Within r²SCAN, Hf2ZrGeO8 (P2) is found to have a mean distance d_avg of the 6 nearest atoms from the Ge site of 1.927 Å.
Within r²SCAN, AuCu3-type ThSn3 (Pm-3m, No. 221) (-3% biaxial strain parallel to (001)) is found to have a mean biaxial stress (tension positive) of -2.490 GPa.
NbMo (Cmmm, No. 65) (+1.5% biaxial strain parallel to (100)) was studied in PBE, where its volume equals 17.1 Å³ per atom.
ZrGeSi4N8 (Pm, No. 6) was studied in PET-OMat-S (machine-learned potential), where its frequency of the lowest Γ-point optical mode (negative values denote imaginary frequencies) equals 74.38 1/cm.